Simulation summary

ZrSnS2Se2 in Cm | r2SCAN (remark: doubtful: the gap is so narrow that the bands may be inverted) | hole effective mass (harmonic mean over directions): 0.575 m_0